Calculated properties

At the level of a mean-field microkinetic model on optB88-vdW//rev-vdW-DF2 (worse than guessing on published processes), thermal NiCp2/NH3/H2 ALD of Ni on Ni(111) (doses: 10 Pa for 2 s then 100 Pa for 10 s then 100 Pa for 10 s, with 5 s purges) (remark: this model missed its lab check; the model has no sink for the precursor's carbon, so any that stays limits growth; self-limited growth) shows a net Ni growth per cycle (300 °C) of 1.6 atoms/nm² and a net Ni growth per cycle (400 °C) of 1.7 atoms/nm².
At the level of a mean-field microkinetic model on r²SCAN+rVV10//rev-vdW-DF2 (worse than guessing on published processes), an AB-type thermal ALD process for NiSi on Ni/Si-terminated NiSi(111) (A = Ni(EtCp)2, B = SiH2I2) (doses: 10 Pa for 2 s then 100 Pa for 10 s, with 5 s purges) (remark: this model missed its lab check; growth from the precursor alone may be false; the model has no sink for the precursor's carbon, so any that stays limits growth; some by-products' volatility is assumed; self-limited growth, with solid SiC favoured; not yet steady) shows a net Ni growth per cycle (300 °C) of 0.38 atoms/nm² and a net Si growth per cycle (300 °C) of 0.50 atoms/nm².